Calculations on the gas-phase dissociative electron attachment e⁻ + AsH2Me → AsHMe + H⁻ with r2SCAN-D4//ωB97X-D3(BJ) (remark: not checked against measurements) yield a reaction threshold energy from thermochemistry at 0 K of 2.33 eV.

With CCSD(T)//ωB97X-D3(BJ), we obtain for Ir⁻ formation from gaseous Ir(NH2) by electron attachment with loss of neutral NH2 (remark: not checked against measurements) a reaction threshold energy from thermochemistry at 0 K of 1.45 eV.

With PBE0-D3(BJ)//ωB97X-D3(BJ), we obtain for dissociative electron ionisation of an isolated FeOBr2 molecule giving neutral FeBr2, O⁺ and 2 outgoing electrons (remark: not checked against measurements; the double hybrid and the other functionals disagree) a reaction threshold energy from thermochemistry at 0 K of 16.03 eV.

With r2SCAN-D4//ωB97X-D3(BJ), we obtain for the gas-phase dissociative electron attachment e⁻ + SiMe2(nBu) → SiMe(nBu) + CH3⁻ (remark: not checked against measurements) a reaction threshold energy from thermochemistry at 0 K of 2.94 eV.

With ωB97M-V//ωB97X-D3(BJ), we obtain for the gas-phase dissociative ionization e⁻ + Zn(OH)(iPr-amd) → Zn(iPr-amd) + OH⁺ + 2 e⁻ (iPr-amd: N,N'-diisopropylacetamidinato) (remark: not checked against measurements) a reaction threshold energy from thermochemistry at 0 K of 17.26 eV.

Calculations on the gas-phase dissociative electron attachment e⁻ + Si(nPr)(OMe)2 → Si(nPr)(OMe) + OCH3⁻ with ωB97M-V//ωB97X-D3(BJ) (remark: not checked against measurements) yield a reaction threshold energy from thermochemistry at 0 K of 1.72 eV.

With B2GP-PLYP-D3(BJ)//ωB97X-D3(BJ), we obtain for the gas-phase dissociative electron attachment e⁻ + Ru(CO)3(tBu-dad) → Ru(CO)3 + tBu-dad⁻ (tBu-dad: 1,4-di-tert-butyl-1,4-diazabutadiene) (remark: not checked against measurements; spin-contaminated) a reaction threshold energy from thermochemistry at 0 K of 2.47 eV.

Calculations on dissociative attachment (e + SF → S⁻ + F, gas phase) with PBE0-D3(BJ)//ωB97X-D3(BJ) (remark: not checked against measurements) yield a reaction threshold energy from thermochemistry at 0 K of 1.56 eV.

With r2SCAN-D4//ωB97X-D3(BJ), we obtain for the gas-phase dissociative electron attachment e⁻ + SeCl(OiPr) → SeCl + OiPr⁻ (remark: not checked against measurements) a reaction threshold energy from thermochemistry at 0 K of 0.61 eV.

Calculations on the dissociative attachment of a free electron to MoH2F3 (gas phase, products MoHF3⁻ and H) with CCSD(T)//ωB97X-D3(BJ) (remark: not checked against measurements) yield a reaction threshold energy from thermochemistry at 0 K of 0.26 eV.

Calculations on the gas-phase dissociative ionization e⁻ + CuF(vtms) → Cu(vtms) + F⁺ + 2 e⁻ (vtms: vinyltrimethylsilane) with PBE0-D3(BJ)//ωB97X-D3(BJ) (remark: not checked against measurements) yield a reaction threshold energy from thermochemistry at 0 K of 23.03 eV.

Calculations on the gas-phase dissociative ionization e⁻ + InCl2(NHtBu) → InCl(NHtBu)⁺ + Cl + 2 e⁻ with r2SCAN-D4//ωB97X-D3(BJ) (remark: not checked against measurements) yield a reaction threshold energy from thermochemistry at 0 K of 10.77 eV.

With r2SCAN-D4//ωB97X-D3(BJ), we obtain for the gas-phase dissociative electron attachment e⁻ + Si(O)Me → SiO⁻ + CH3 (remark: not checked against measurements) a reaction threshold energy from thermochemistry at 0 K of 0.80 eV.

With CCSD(T)//ωB97X-D3(BJ), we obtain for the gas-phase DEA channel AsCl2(SH) + e⁻ → AsCl2⁻ + SH (remark: not checked against measurements; a ground state's spin is unsure) a reaction threshold energy from thermochemistry at 0 K of 0.68 eV.

Calculations on the gas-phase dissociative ionization e⁻ + SiF2(NEtMe) → SiF2 + NEtMe⁺ (rearranged) + 2 e⁻ with ωB97M-V//ωB97X-D3(BJ) (remark: not checked against measurements) yield a reaction threshold energy from thermochemistry at 0 K of 7.02 eV.

With r2SCAN-D4//ωB97X-D3(BJ), we obtain for the gas-phase dissociative ionization e⁻ + WMe5 → WMe4 + CH3⁺ + 2 e⁻ (remark: not checked against measurements) a reaction threshold energy from thermochemistry at 0 K of 11.72 eV.